1. monoclinic HfO2 in P21/c, In on Hf's site next to S on O's site, charge +3, at a 4-fold site of O, C1 symmetry, local vibrational mode: the highest of 2, mainly a stretch of O-S: r²SCAN (remark: its lab check passed, but had no case like this; may lie within the host's longitudinal optical band) Δω_harm (³²S → ³⁴S, defect S atom) -6.7 cm-1, ¹⁶O → ¹⁸O isotope shift of the harmonic frequency for an O atom 1.59 Å from the defect S atom -22.7 cm-1
2. product complex (PC) for the ligand exchange NbBr5(g) + Al(C2H5)3(g) → Nb(C2H5)Br4(g) + Al(C2H5)2Br(g), singlet state: PW6B95-D3(BJ)//ωB97X-D3(BJ) (remark: not checked against measurements) ΔH(298 K) relative to separated reactants -141.8 kJ mol⁻¹